carborundum (SiC) [P6₃mc], interstitial Cu at the (5,3) triple Shockley stacking fault on the (0001) plane, 4H polytype, Zhdanov numbers counted towards the Si face, charge +1, relative to its lowest site in the bulk on the polar fault's lower-energy side by HSE06 on r2SCAN geometries (VASP) (remark: not checked against measurements; uncertain by about 0.01 eV from the potential step across the fault) → site energy (2.2 Å from the fault's middle towards the anion face, beside 4 C) 0.116 eV, site energy (4.7 Å from the fault's middle towards the anion face, beside 4 C) 0.049 eV
gallium(III) arsenide (GaAs) [F4̄3m], Se substituting for As at an intrinsic stacking fault (ISF) on (111), charge +1, relative to its site in the bulk on the polar fault's lower-energy side by PBEsol on rescaled r2SCAN geometries (VASP) (remark: not checked against measurements; uncertain by about 0.005 eV from the potential step across the fault) → site energy (0.4 Å from the fault's middle towards the anion face, in hexagonal stacking) -0.025 eV, site energy (2.9 Å from the fault's middle towards the cation face, in hexagonal stacking) -0.017 eV